First-principles data

PBEsol gives As₂In₅SbSnTe (#1) an energy of mixing from In5SnSb3Te and In5SnAs3Te in the P1 structure of 2.636 meV/atom.